Computed values

| formula | space group | case | theory | result |
|---|---|---|---|---|
| CaIrInSn | Cmc21 | at 2 GPa | HSE | density of states within about 0.2 eV of the Fermi level 0.376 states/eV per atom |
| ordered In0.5Al0.5Se | R-3m | - | r²SCAN | calculated band gap 0.00 eV |
| Ta3Zn | Pm-3n | - | HSE | formation energy 0.09 eV per atom |
| Ir5GaAl4 | P4/mmm | +3% shear strain between [110] and [001] | CHGNet 0.3.0 (machine-learned potential) | energy relative to the unstrained cell 2.733 meV/atom; shear stress 1.998 GPa |